Computed values

## PPt4Si (space group #166)
PET-OMat-S (machine-learned potential) results
remark: without LO-TO splitting
ω_max(Γ): 336 cm⁻¹

## CdHgSeTe3Zn2 (space group #8), +2% biaxial strain in the (001) plane
Stillinger-Weber (force field) results
remark: without LO-TO splitting
ω_max(Γ): 283 cm⁻¹

## Ba2AuCuP2 (barium gold copper phosphide) (space group #187)
DFT-HSE06 results
remark: without LO-TO splitting
ω_max(Γ): 215 cm⁻¹

## Nb5Ag (space group Cmmm), +1.5% uniaxial strain along [100]
DFT-HSE06 results
remark: without LO-TO splitting
ω_max(Γ): 239 cm⁻¹